Relaxed structures from a DFT study of Co(Me-amd)2 adsorbed on Co/Si-terminated CoSi(100) precovered with 6.4 Cl per nm²

They can include metastable forms and reference structures, such as a clean host or a free molecule. Learned potentials proposed many of the starting structures, and made any amorphous part.

A slab (C8Cl10Co65H18N4Si64, net moment 1.6 μB), relaxed in rev-vdW-DF2 with the first 64 atoms held:
169
Lattice="12.4992 0 0 0 12.4992 0 0 0 27.5" pbc="T T F"
Co 0 2.219 6
Co 6.25 2.219 6
Co 3.125 5.344 6
Co 9.374 5.344 6
Co 0 8.469 6
Co 6.25 8.469 6
Co 3.125 11.594 6
Co 9.374 11.594 6
Si 0.983 0 6.055
Si 7.232 0 6.055
Si 4.107 3.125 6.055
Si 10.357 3.125 6.055
Si 0.983 6.25 6.055
Si 7.232 6.25 6.055
Si 4.107 9.374 6.055
Si 10.357 9.374 6.055
Si 4.687 0.58 6.874
Si 10.937 0.58 6.874
Co 2.468 1.562 6.929
Co 8.718 1.562 6.929
Si 1.562 3.704 6.874
Si 7.812 3.704 6.874
Co 5.593 4.687 6.929
Co 11.842 4.687 6.929
Si 4.687 6.829 6.874
Si 10.937 6.829 6.874
Co 2.468 7.812 6.929
Co 8.718 7.812 6.929
Si 1.562 9.954 6.874
Si 7.812 9.954 6.874
Co 5.593 10.937 6.929
Co 11.842 10.937 6.929
Co 4.687 2.468 8.21
Co 10.937 2.468 8.21
Co 1.562 5.593 8.21
Co 7.812 5.593 8.21
Co 4.687 8.718 8.21
Co 10.937 8.718 8.21
Co 1.562 11.842 8.21
Co 7.812 11.842 8.21
Si 0.58 1.562 8.264
Si 6.829 1.562 8.264
Si 3.704 4.687 8.264
Si 9.954 4.687 8.264
Si 0.58 7.812 8.264
Si 6.829 7.812 8.264
Si 3.704 10.937 8.264
Si 9.954 10.937 8.264
Co 5.344 0 9.138
Co 11.594 0 9.138
Si 3.125 0.983 9.084
Si 9.374 0.983 9.084
Co 2.219 3.125 9.138
Co 8.469 3.125 9.138
Si 0 4.107 9.084
Si 6.25 4.107 9.084
Co 5.344 6.25 9.138
Co 11.594 6.25 9.138
Si 3.125 7.232 9.084
Si 9.374 7.232 9.084
Co 2.219 9.374 9.138
Co 8.469 9.374 9.138
Si 0 10.357 9.084
Si 6.25 10.357 9.084
Co 0.021 2.236 10.414
Co 6.276 2.238 10.405
Co 3.119 5.333 10.439
Co 9.368 5.341 10.436
Co 0.018 8.464 10.408
Co 6.261 8.469 10.42
Co 3.133 11.588 10.404
Co 9.382 11.581 10.428
Si 0.984 0.004 10.475
Si 4.115 3.137 10.46
Si 10.363 3.117 10.485
Si 0.985 6.212 10.532
Si 7.228 6.237 10.544
Si 4.111 9.372 10.46
Si 10.366 9.367 10.458
Si 7.236 12.491 10.485
Si 4.688 0.544 11.282
Si 10.938 0.53 11.335
Co 2.46 1.54 11.299
Co 8.74 1.51 11.321
Si 7.828 3.694 11.313
Si 4.678 6.814 11.305
Si 10.93 6.808 11.293
Si 1.573 9.938 11.302
Si 7.811 9.933 11.311
Co 5.599 10.916 11.309
Co 11.861 10.947 11.321
Si 1.586 3.664 11.354
Co 5.623 4.673 11.363
Co 11.873 4.657 11.382
Co 2.482 7.765 11.36
Co 8.719 7.794 11.381
Co 4.714 2.44 12.501
Co 10.967 2.392 12.549
Co 10.992 8.747 12.553
Co 4.721 8.766 12.555
Co 7.785 11.789 12.607
Co 1.596 11.854 12.586
Si 6.829 1.528 12.748
Si 0.568 7.791 12.697
Si 10.007 10.861 12.695
Si 0.568 1.492 12.837
Si 3.738 4.593 12.792
Si 9.986 4.609 12.773
Co 1.516 5.489 12.76
Co 7.778 5.545 12.756
Si 6.816 7.854 12.782
Si 3.711 10.901 12.774
Co 8.483 3.012 13.368
Co 5.28 6.182 13.427
Co 11.528 6.193 13.434
Co 2.215 9.304 13.431
Co 5.354 12.399 13.413
Si 3.234 0.884 13.478
Co 2.28 2.928 13.495
Si 9.496 7.257 13.548
Co 8.496 9.332 13.52
Si 0.089 10.272 13.531
Si 3.287 7.29 13.592
Si 6.289 10.282 13.648
Si 9.444 1.002 13.665
Si 0.013 3.885 13.675
Si 6.277 3.916 13.654
Co 11.6 12.329 13.705
Co 9.211 11.498 14.645
Cl 8.308 6.14 15.02
Cl 2.039 6.192 14.959
H 1.504 12.383 15.293
Cl 4.41 0.393 15.417
Cl 8.879 2.469 15.505
Cl 1.203 9.556 15.485
N 8.465 9.657 15.476
N 6.151 9.932 15.462
H 4.063 10.106 15.46
N 11.941 0.022 15.609
Cl 2.628 3.138 15.623
Cl 5.144 6.709 15.578
Cl 11.499 6.713 15.559
H 10.523 9.258 15.649
Cl 5.885 3.57 15.679
Cl 11.951 3.555 15.675
C 0.815 0.254 16.057
C 7.264 9.625 16.123
H 1.012 1.327 16.207
C 4.871 9.921 16.176
C 9.625 9.191 16.268
N 9.757 12.169 16.287
C 11.01 0.056 16.564
H 9.503 8.143 16.573
H 4.696 8.937 16.629
H 7.716 12.214 16.75
H 4.837 10.708 16.942
H 1.04 12.209 16.987
H 9.788 9.818 17.157
C 8.681 12.354 17.259
H 6.66 8.21 17.577
C 7.142 9.203 17.558
H 8.664 0.87 17.678
H 11.996 1.417 17.907
C 11.379 0.509 17.953
H 8.102 9.13 18.068
H 6.492 9.891 18.115
H 8.752 11.627 18.087
H 11.97 12.233 18.467
H 10.498 0.719 18.564
